First-principles data

PdNiIn$_2$ intermetallic (space group P4/mmm, tetragonal) by LDA => D(E) averaged from about 0.2 eV below to about 0.2 eV above E$_F$ 0.363 states/eV per atom, avg. Fermi velocity v$_F$ 8.381 10⁵ m/s
FeB-type hafnium monosilicide, biaxially strained by +1.5% in the (100) plane by r²SCAN => D(E) averaged from about 0.2 eV below to about 0.2 eV above E$_F$ 0.207 states/eV per atom, elastic strain energy 6.835 meV atom⁻¹, half-trace of the in-plane stress tensor (compression negative) 4.269 GPa
CdY3N (space group Pmmm) by r2SCAN+SOC => D(E) averaged from about 0.2 eV below to about 0.2 eV above E$_F$ 0.625 states/eV per atom
half-Heusler MgPtSb (space group F$\bar{4}$3m, cubic), biaxially strained by -1% in the (110) plane by HSE => D(E) averaged from about 0.2 eV below to about 0.2 eV above E$_F$ 0.341 states/eV per atom, avg. Fermi velocity v$_F$ 9.600 10⁵ m/s, elastic strain energy 2.226 meV atom⁻¹, half-trace of the in-plane stress tensor (compression negative) -1.863 GPa
TaRh2Al (space group P4/mmm) by MS2 => D(E) averaged from about 0.2 eV below to about 0.2 eV above E$_F$ 0.487 states/eV per atom, avg. Fermi velocity v$_F$ 6.175 10⁵ m/s
AlO$_2$STi$_4$ (space group P$\bar{6}$m2, hexagonal) by HSE => D(E) averaged from about 0.2 eV below to about 0.2 eV above E$_F$ 0.371 states/eV per atom, VRH shear modulus G 118.8 GPa, Young's modulus E in the Hill approximation 292.6 GPa, c$_{11}$ 314.7 GPa, c$_{12}$ 97.31 GPa, c$_{13}$ 120.1 GPa
lanthanum iridium germanide (LaIrGe) (space group P4/nmm, tetragonal) by vdW-DF3-opt1 => D(E) averaged from about 0.2 eV below to about 0.2 eV above E$_F$ 0.747 states/eV per atom
CuPt$_4$ intermetallic (space group I4/m, tetragonal), biaxially strained by -1.6% in the (001) plane by GGA-PBEsol => D(E) averaged from about 0.2 eV below to about 0.2 eV above E$_F$ 1.244 states/eV per atom, elastic strain energy 4.956 meV atom⁻¹, half-trace of the in-plane stress tensor (compression negative) -3.795 GPa
hafnium niobium carbide (Hf$_2$NbC$_3$) (space group P$\bar{3}$m1, trigonal), uniaxial [0001] strain of +1.6%, laterally clamped by r²SCAN => D(E) averaged from about 0.2 eV below to about 0.2 eV above E$_F$ 0.250 states/eV per atom, elastic strain energy 5.158 meV atom⁻¹, uniaxial stress σ (positive in tension) 8.311 GPa
TiAl$_5$ intermetallic (space group C2/m, monoclinic) by HSE => D(E) averaged from about 0.2 eV below to about 0.2 eV above E$_F$ 0.461 states/eV per atom
S$_2$SnTe$_2$Zr (space group P3m1, trigonal), uniaxial [11$\bar{2}$0] strain of -1.5% by HISS => D(E) averaged from about 0.2 eV below to about 0.2 eV above E$_F$ 0.157 states/eV per atom
niobium vanadium carbide (NbV$_3$C$_4$) (space group Pmmm, orthorhombic) by HSE => D(E) averaged from about 0.2 eV below to about 0.2 eV above E$_F$ 0.380 states/eV per atom
HfNbCSi (space group Pmn21) by r²SCAN => D(E) averaged from about 0.2 eV below to about 0.2 eV above E$_F$ 0.465 states/eV per atom
TaAu intermetallic (space group P4/nmm, tetragonal) by AM05 => D(E) averaged from about 0.2 eV below to about 0.2 eV above E$_F$ 0.779 states/eV per atom, avg. Fermi velocity v$_F$ 5.085 10⁵ m/s
Nb$_8$Ag intermetallic (space group I4/mmm, tetragonal), under biaxial strain of +1% in the (001) plane, other dimensions fixed by r²SCAN => D(E) averaged from about 0.2 eV below to about 0.2 eV above E$_F$ 0.953 states/eV per atom, elastic strain energy 4.175 meV atom⁻¹, half-trace of the in-plane stress tensor (compression negative) 3.559 GPa
Al$_2$PtPd intermetallic (space group P4/mmm, tetragonal) by HSEsol => D(E) averaged from about 0.2 eV below to about 0.2 eV above E$_F$ 0.262 states/eV per atom, avg. Fermi velocity v$_F$ 11.99 10⁵ m/s
infinite-layer CuO$_2$Sr (space group P4/mmm, tetragonal), biaxially strained by +1.6% in the (001) plane by optPBE-vdW => D(E) averaged from about 0.2 eV below to about 0.2 eV above E$_F$ 0.201 states/eV per atom, avg. Fermi velocity v$_F$ 6.234 10⁵ m/s, elastic strain energy 6.542 meV atom⁻¹, half-trace of the in-plane stress tensor (compression negative) 4.848 GPa
Cu2IrZn (space group P4/mmm) by AM05 => D(E) averaged from about 0.2 eV below to about 0.2 eV above E$_F$ 0.502 states/eV per atom, avg. Fermi velocity v$_F$ 4.885 10⁵ m/s
YAu$_2$Ga$_2$ intermetallic (space group I4/mmm, tetragonal) by r2SCAN+SOC => D(E) averaged from about 0.2 eV below to about 0.2 eV above E$_F$ 0.441 states/eV per atom
CaMg$_2$Cd$_3$ intermetallic (space group P4/mmm, tetragonal) by optPBE-vdW => D(E) averaged from about 0.2 eV below to about 0.2 eV above E$_F$ 0.370 states/eV per atom
HfPt$_2$In intermetallic (space group P4/mmm, tetragonal) by HSE => D(E) averaged from about 0.2 eV below to about 0.2 eV above E$_F$ 0.376 states/eV per atom, avg. Fermi velocity v$_F$ 6.042 10⁵ m/s
strontium gold copper silicide (SrAuCuSi$_2$) (space group I$\bar{4}$m2, tetragonal), uniaxial [001] strain of -1.6% by optB88-vdW => D(E) averaged from about 0.2 eV below to about 0.2 eV above E$_F$ 0.323 states/eV per atom, elastic strain energy 1.723 meV atom⁻¹, uniaxial stress σ (positive in tension) -1.800 GPa
LaAu2ZnGe2 (space group P-3m1) by GGA-PBEsol => D(E) averaged from about 0.2 eV below to about 0.2 eV above E$_F$ 0.408 states/eV per atom, intraband plasma frequency ω$_p$ (isotropic average) 4.513 eV, ab-plane unscreened plasma frequency 4.366 eV, Drude plasma energy ħω_p along the c axis 4.792 eV, orientation-averaged ρλ product 15.00 10⁻¹⁶ Ω m², bulk resistivity × MFP, basal plane 16.88 10⁻¹⁶ Ω m²
copper platinum antimonide (CuPtSb) (space group F$\bar{4}$3m, cubic) by r²SCAN => D(E) averaged from about 0.2 eV below to about 0.2 eV above E$_F$ 0.438 states/eV per atom, avg. Fermi velocity v$_F$ 9.317 10⁵ m/s, intraband plasma frequency ω$_p$ (isotropic average) 7.260 eV, orientation-averaged ρλ product 8.672 10⁻¹⁶ Ω m²
strontium zinc oxide (SrZnO$_2$) (space group P4/mmm, tetragonal) by SCAN => D(E) averaged from about 0.2 eV below to about 0.2 eV above E$_F$ 0.060 states/eV per atom
PtAl$_4$ intermetallic (space group R$\bar{3}$m, rhombohedral), at the lattice parameters of NiAl$_4$ by PBEsol+SOC => D(E) averaged from about 0.2 eV below to about 0.2 eV above E$_F$ 0.356 states/eV per atom
Co$_6$Ge$_2$Si (space group P$\bar{6}$2m, hexagonal) by HSE => D(E) averaged from about 0.2 eV below to about 0.2 eV above E$_F$ 0.285 states/eV per atom, near-E$_F$ spin polarization -8.37 %, largest atomic spin magnetic moment 1.901 μB
beta-tungsten diphosphide, biaxially strained by +1% in the (100) plane by HSE => D(E) averaged from about 0.2 eV below to about 0.2 eV above E$_F$ 0.132 states/eV per atom, elastic strain energy 4.165 meV atom⁻¹, half-trace of the in-plane stress tensor (compression negative) 4.569 GPa
Cu$_3$Al$_2$ intermetallic (space group I4/mmm, tetragonal) by r2SCAN+rVV10 => D(E) averaged from about 0.2 eV below to about 0.2 eV above E$_F$ 0.218 states/eV per atom
Ir$_2$ZnAl intermetallic (space group P4/mmm, tetragonal) by PBEsol+SOC => D(E) averaged from about 0.2 eV below to about 0.2 eV above E$_F$ 0.307 states/eV per atom
Pt$_2$CuAl intermetallic (space group P4/mmm, tetragonal) by LDA => D(E) averaged from about 0.2 eV below to about 0.2 eV above E$_F$ 0.183 states/eV per atom, avg. Fermi velocity v$_F$ 6.264 10⁵ m/s
YRuPdSi2 (space group I-4m2) by SCAN+rVV10 => D(E) averaged from about 0.2 eV below to about 0.2 eV above E$_F$ 0.394 states/eV per atom